First-principles data

Calculations on the point defect F<sub>O</sub> in alpha-quartz GeO<sub>2</sub> [P3<sub>1</sub>21] (spin state with total moment 0 μB for defect charge +1 and 1 μB for defect charge 0) with HISS (remark: one charge is never the lowest (negative U); from an extrapolated curve; such values missed their lab check) yield a relaxation energy (charge 0, from the geometry of charge +1) of 2.18 eV.

With HSE06, we obtain for substitutional Mg on an Ga site with added H near the amorphous SiO<sub>2</sub>/amorphous InGaZnO<sub>4</sub> interface (2.7 angstroms inside the InGaZnO<sub>4</sub> (amorphous) from interface 1) (remark: one site in one model; not checked against measurements) a passivation reaction energy (negative if exothermic) exchanging atoms with H2 molecules (Fermi level at mid-gap of amorphous InGaZnO4) of -2.43 eV.